Calculated properties

compound; symmetry; case; functional; remark; result
monoclinic Ga2Al3As5; C2; neutral arsenic on the aluminum site (As_Al) (site 2 of 2), 40-atom cell, from the pure elements; MACE-MPA-0 (machine-learned potential); -; formation energy 1.82 eV
rhombohedral YScO3 (yttrium scandate); R-3; (10-11) surface, 13.6 Å film; r2SCAN+D3(BJ)-ATM; -; ionization energy 4.85 eV
(110)-oriented monoclinic Sc8RuCu2 surface; C2/m; 8.9 Å film; r2SCAN+SOC; -; work function 3.17 eV
monoclinic Ca2Ir2Al3; C2/m; neutral iridium on the aluminum site (Ir_Al) (next to 3 Al and 3 Ir), 28-atom cell; r²SCAN; -; density of states within about 0.4 eV of the Fermi level 0.483 states/eV per atom
(10-10)-oriented hexagonal Hf6VAs2 surface; P-62m; 12.7 Å film; HSE06; -; density of states within about 0.2 eV of the Fermi level 0.554 states/eV per atom
Ti3Se4; P63/m; Ge substituting for Ti, 1 in 12; r²SCAN; -; "lattice constant a 9.988 Å; lattice constant c 3.634 Å; mean distance from the doped site to its 6 nearest neighbours 2.710 Å; change in volume per atom 3.295 %"
tetragonal SrCa2Zn2; P4/mbm; substitutional cadmium impurity at the zinc site (Cd_Zn), 1 in 12; r2SCAN+D4; -; density of states within about 0.4 eV of the Fermi level 0.724 states/eV per atom
orthorhombic W3S7O2; Cmmm; -; vdW-DF2; doubtful: it includes the strain energy of another functional's geometry; formation energy -0.51 eV/atom
K2RuF2Cl4; C2/m; -; PBEsol+DMFT; -; "largest lasting moment of a d shell in the paramagnet 1.784 μB; largest instantaneous moment of a d shell 2.117 μB"
TaNbAgS4; -; neutral Ag-on-Nb antisite in a sheet, 28-atom cell, from the pure elements; PET-MAD-S 1.6 (machine-learned potential); -; formation energy 4.48 eV
(11-20)-oriented trigonal CsLiZrF6 surface; P312; 8.2 Å film; BEEF-vdW; -; ionization energy 7.33 eV
cubic Ba2ScZrO6; Fm-3m; neutral native zirconium interstitial (Zr_i), 30-atom cell, from the pure elements; SOGGA; doubtful: it includes the strain energy of another functional's geometry; formation energy -4.48 eV